Simulation summary

[LAK on r2SCAN geometries] amorphous oxide of In and Ga in the atomic ratio 1:2, O atom (bonded to 2 In and 2 Ga; to 2 In and 1 Ga without the defect; 2.61 Å from the defect) at interstitial H (charge -1; as H on metal; nearest metals In at 1.8 Å, Ga at 1.9 Å, Ga at 2.6 Å, In at 2.7 Å and Ga at 3.2 Å) (remark: such values missed their lab check; a learned potential made the glass; usually not the lowest form at this charge): quadrupole coupling C_Q of ¹⁷O = 2.92 MHz
[PBEsol on rescaled r2SCAN geometries] dititanium nitride in P4₂/mnm, no. 136, chlorine trapped by the nitrogen vacancy, Cl at a site neighboring 6 Ti (remark: not checked against measurements; the lowest interstitial has a host atom off its site, which may take a high barrier to reach; in the undisturbed crystal it would dissolve less, bind to vacancies more strongly and perhaps move faster): binding energy of interstitial Cl to the vacancy (positive if they attract, without zero-point energy) = 2.01 eV, binding energy of interstitial Cl to the vacancy (positive if they attract, with zero-point energy from r2SCAN) = 2.01 eV
[harmonic transition-state theory on r2SCAN+rVV10//rev-vdW-DF2] the reaction cyclo[CH(SiI3)CHCHCHCH]* → (Cp)* + SiI3* on Si-terminated HfSi(210) (axes b < c < a) (remark: the same calculation in rev-vdW-DF2 missed its lab check on barriers; it probably has a faster way to split; further bonds break past the saddle): log10 of the forward rate constant in s⁻¹ (200 °C) = 7.4, log10 of the forward rate constant in s⁻¹ (300 °C) = 8.5, log10 of the forward rate constant in s⁻¹ (400 °C) = 9.3, log10 of the reaction probability per collision from the gas (300 °C) = 0.0
[rev-vdW-DF2] otherwise H-terminated Si(110), band of the antisymmetric C-H stretch of CH3 bonded to Ge (2 modes per cell) at the reacting site before the step CH3* + H* → CH4(g) (at two bonded surface atoms (Ge-CH3 and Ge-H)), simulation cell of 1.3 nm²: mean length of the stretching bonds = 1.099 Å
[DFT (r2SCAN)] amorphous oxide with a metal composition of In:Ga:Zn = 2:1:3, H on metal at an O vacancy holding one H (charge -1; with two electrons trapped on metals) (remark: such values missed their lab check, which had only other elements; a learned potential made the glass; most sites may ionize in a larger cell; some sites aren't minima in HSE06; some sites include a lasting rearrangement of the glass; most sites are probably less stable than at charge +1): size of the quadrupole coupling C_Q of ²H (mean over the 5 sites where it's bonded to 2 Zn) = 0.050 MHz
[HSE06-D3(BJ)//r2SCAN+rVV10 with a ωB97M-V cluster correction] β-Si3N4(0001) with 6.0 NH2 and 6.0 NH per nm², reaction N-H* + N-B(NH2)2* → (N)2B(NH2)* + NH3 (condensation; following N-H* + BCl3 → N-BCl2* + HCl and then N-BCl2* + NH3 → N-BCl(NH2)* + HCl and then N-BCl(NH2)* + NH3 → N-B(NH2)2* + HCl; the grafted B is bonded to one NH of the surface), 1.50 nm² cell (remark: not checked against measurements; includes a rearrangement after desorption): desorption energy of the gaseous product = -0.12 eV
[HSE06 ΔSCF on r2SCAN+rVV10 geometries] amorphous Al₂O₃ with a surface OH density of 7.2 nm⁻², C atom (in C12H31MoN4; bonded to 3 H and N; C-N 1.46 Å; one of 3 alike) of reacted Mo(NtBu)2(NMe2)2 (turned into C12H31MoN4 (with H from the slab, on O)), areal coverage of 0.45 per square nanometer (remark: not checked against measurements; one small patch, and a learned potential made the glass; the surface is metastable, as it has a lower form; other products may be lower): core-level C 1s binding-energy shift (relative to C bonded to 3 H and N in gaseous Mo(NtBu)2(NMe2)2) = -0.15 eV
[ωB97M-V/C-PCM//B3LYP-D4 with no outer waters] conversion of [Hf(H₃SiO₄)(OH)₅]²⁻ and H₄SiO₄ to [Hf(H₃SiO₄)₂(OH)₄]²⁻ and H₂O in the aqueous phase, ligand, in any protonation state: silicate (remark: not checked against measurements, and ωB97M-V/SMD's mean absolute error on binding constants is 9.3 log units): log10 of the equilibrium constant at 25 °C = 8.5
[hybrid DFT (HSE06)] 4H-carborundum, hydrogen interstitial defect next to a carbon vacancy, at the h site of C, total magnetic moment 1 μ_B for q = +2 and 0 μ_B for q = +1, metastable configuration for q = +1 (remark: one charge is never the lowest (negative U); such energies were too low in their lab check): vertical emission energy if radiative (electron capture at charge +2) = 1.67 eV, vertical photoionization energy (electron release from charge +1) = 3.02 eV, vertical emission energy if radiative (hole capture at charge +1) = 0.12 eV, vertical photoionization energy (hole release from charge +2) = 1.47 eV
[DFT (r2SCAN)] zirconium boride in P6/mmm, no. 191, AlB₂-type, uniaxial tension along [2-1-10], other stress components relaxed (remark: past the first instability in r2SCAN): stiffness of the softest long-wavelength acoustic wave (at 12.5% tensile strain) = -183.8 GPa, stiffness of the softest long-wavelength acoustic wave (at 20% tensile strain) = -2013.9 GPa
[r2SCAN+rVV10] fluorinated monoclinic HfO2(001), with 7.6 bridging F per nm², surface Hf atom (bonded to 4 O and 2 F, and to O of the adsorbate; 1.0 Å below the adsorbate-free surface's top heavy atom) beside intact adsorbed acetylacetone (enol), coverage 0.95 per nm² (remark: one of several forms of this termination; the surface is metastable, as it has a lower form): shortest bond length Hf-O = 1.94 Å, longest bond length Hf-O = 2.27 Å, shortest bond length Hf-F = 2.11 Å, longest bond length Hf-F = 2.17 Å, bond length Hf-O (to the adsorbate) = 2.20 Å
[DFT (r2SCAN)] NiGa in Pm-3m, cleavage on the (110) plane (remark: this method missed its lab check; leaves out plastic flow and lattice trapping): Griffith mode-I fracture toughness (lowest over the crack front's directions) = 0.56 MPa m^0.5, Griffith mode-I fracture toughness (highest over the crack front's directions) = 0.69 MPa m^0.5
[DFT (PBEsol)] isolated Ti adatom on strained W(110) (in-plane ε_xx = ε_yy = −3%) (remark: the same calculation in r2SCAN+rVV10 missed its lab check on metal adatoms): adsorption energy from the free atom (negative if bound) = -5.785 eV
[HSE06 on r2SCAN geometries] amorphous In-Ga-Zn oxide (In:Ga:Zn = 1:3:6), In atom (bonded to 5 O; 3.08 Å from the defect) at an O vacancy (charge +2; the missing O was bonded to 1 In and 3 Zn; nearest metals Zn at 2.2 Å, Zn at 2.2 Å, Zn at 2.3 Å, In at 2.4 Å and Zn at 3.0 Å) (remark: such values missed their lab check, which had only other elements; a learned potential made the glass; includes a lasting rearrangement of the glass): quadrupole coupling C_Q of ¹¹⁵In = -387 MHz
[BEEF-vdW on rev-vdW-DF2 geometries] clean Ti(0001), ordered monolayer of the thiol C4H10S (R-SH → RS* + ½ H2, R = butyl) (remark: not checked against measurements; r2SCAN+rVV10's magnetism here may be an artefact; a small difference, which magnifies errors; at one density or more, without spin, though the layer may be magnetic): reaction energy per added molecule (on going from 3.85 to 4.49 per nm², negative if favourable) = -1.9 eV, reaction energy per added molecule (on going from 4.49 to 5.39 per nm², negative if favourable) = -2.6 eV
[HSE06 on r2SCAN geometries] amorphous oxide of In and Ga in the atomic ratio 2:1, metal atom (of those within 4 Å) whose 1s level changes most at an O vacancy (charge +2) (remark: such values missed their lab check; a learned potential made the glass; some sites aren't minima in HSE06; some sites include a lasting rearrangement of the glass): size of the quadrupole coupling C_Q of ⁷¹Ga (mean over 14 sites where that is Ga) = 22.4 MHz, size of the quadrupole coupling C_Q of ⁷¹Ga (lowest of 14 sites where that is Ga) = 9.4 MHz, size of the quadrupole coupling C_Q of ⁷¹Ga (highest of 14 sites where that is Ga) = 34.2 MHz, scatter (1σ) of the size of the quadrupole coupling C_Q of ⁷¹Ga (over 14 sites where that is Ga) = 7.5 MHz
[hybrid DFT (HSE06)] zinc telluride, niobium substituting for zinc (remark: spin-orbit coupling matters here, and is left out; less sure for a partly filled d or f shell; a charge may not be stable): transition level above valence band (0/-2) = 2.24 eV, transition level below conduction band (0/-2) = 0.08 eV
[harmonic transition-state theory on r2SCAN+rVV10//rev-vdW-DF2] the reaction HCOOH* → HCO* + OH* on Ru(10-15) precovered with 1.2 chd per nm², 1.69 nm² cell, chd: 1,3-cyclohexadiene (remark: the same calculation in rev-vdW-DF2 missed its lab check on clean surfaces' barriers; any barrier to entering the layer is left out): log10 of the reaction probability per collision from the gas (300 °C, if the layer doesn't block it) = 0.0
[hybrid DFT (HSE06)] orthorhombic Hf₀.₅Zr₀.₅O₂(100)/amorphous SiO₂ stack, Zr atom (bonded to 6 O at 2.07 to 2.59 Å; 2.0 Å from the defect's centre; 6.1 Å into the orthorhombic Hf0.5Zr0.5O2 from the interface) at an O vacancy (charge -2; 4.5 Å into the orthorhombic Hf0.5Zr0.5O2 from the interface) in a stack (remark: one small model of the interface; the alloy is an ordered stand-in): intrinsic-atomic-orbital (IAO) charge of Zr (ground state) = 1.13 e
[DFT (PBEsol)] bare AlN(10-10), band of the antisymmetric N-C stretch of CH3 bonded to N (the highest in wavenumber of 3 such; one mode per cell) at the reacting site after the step Hf(NMe2)4 → Hf(NMe2)3* + NMe2*, 0.9 nm² cell (remark: the product may have lower forms): harmonic wavenumber = 1179 cm-1
[LC-ωPBE-D3(BJ)/SMD//B3LYP-D4] the aqueous cleavage of the Si-N bond of SiF3-NHSi(OH)3 (a cluster model of silicon nitride) by water (helped by H3PO4), 3 further explicit waters, etchant at 1 mol/L, associative path (remark: this method missed its lab check; in ωB97M-V/SMD it lies below a neighboring minimum, so is no barrier from that side): Gibbs energy of the fourth transition state relative to the separated reactants (H transfer, 25 °C) = -33.8 kJ/mol, Gibbs energy of the fifth transition state relative to the separated reactants (2 H transfers, 25 °C) = 14.5 kJ/mol
[r2SCAN+rVV10] CoCp(CO)2 adsorbed on bare Al(111), coverage 0.91 per nm², intact (remark: partly dissociated, with a bond stretched by over 18%): work function change on adsorption = 0.08 eV
[DFT (r2SCAN)] an extra Ge atom in amorphous Si4O5N2, charge +2, mean over cells' lowest sites (remark: this method missed its lab check; a learned potential made the glass): distance from Ge to its nearest atom = 1.92 Å
[transition-state theory on r2SCAN+rVV10] GaN(0001) surface with spectator H adatoms away from the reaction site, reaction B(C2H5)3(g) + NH2* → NH(B(C2H5)2)* + C2H6(g) (exchange with a surface group; the two bonds swap partners) at a surface Ga atom, 0.75 ML H coverage, H on an adjacent Ga, 1.05 nm² surface cell (remark: not checked against measurements; the surface rearranged as it relaxed): log10 of the rate constant of crossing the barrier in s⁻¹ (from an intermediate, 700 °C) = 6.1, log10 of the rate constant of crossing the barrier in s⁻¹ (from an intermediate, 900 °C) = 7.4, log10 of the rate constant of crossing the barrier in s⁻¹ (from an intermediate, 1100 °C) = 8.4